r²SCAN gives substitutional Ge on the Si site at the C core of the Lomer edge dislocation in CSi (F-43m) (Burgers vector 1/2⟨110⟩, line along ⟨110⟩, glide plane (001), core structure: 5/7 ring, one defect per 12.3 Å of line) (remark: this method missed its lab check in Si; the crystal between the cell's cores is strongly sheared) a dislocation binding energy for a Fermi level 0.34 eV above the valence band maximum, positive if attractive of 0.60 eV and a dislocation binding energy for a Fermi level 1.66 eV above the valence band maximum, positive if attractive of 0.60 eV.
HSE06 on r2SCAN geometries gives interstitial S at the perfect 60° dislocation in Si (Fd-3m) (Burgers vector 1/2⟨110⟩, line along ⟨110⟩, glide plane (111), core structure: glide set, with a 5/7 ring and its core atoms paired along the line, one defect per 15.4 Å of line) (remark: the same calculation in r2SCAN missed its lab check) a dislocation binding energy for a Fermi level 0.23 eV above the valence band maximum, positive if attractive of 2.67 eV and a dislocation binding energy for a Fermi level 0.73 eV above the valence band maximum, positive if attractive of 2.67 eV.